At the r2SCAN level, a (10-10)-oriented Ir2 Mg3 Pd1 Y3 surface in P-62m (top layer a half layer of YMgPd, then Mg) shows an outer atoms move out from slab middle (Mg) of -0.10 Å, an outer atoms move out from slab middle (Y) of -0.36 Å and an outer atoms move out from slab middle (Pd) of -0.20 Å.
At the r2SCAN level, a (110)-oriented Al1 Cs3 Ge2 O7 surface in C2/c (top layer a half layer of Cs4O2, then Ge) shows an outer atoms move out from slab middle (O) of 0.02 Å.